Computed values

low-density a-InGaZnO4 model with ρ = 5.24 g·cm⁻³, Ga atom (bonded to 4 O at 1.77 to 1.93 Å), defect-free, quenched sample 7 by r2SCAN with semicore states (remark: such values missed their lab check; a learned potential made the glass) → ⁷¹Ga QCC (C_Q) 22.5 MHz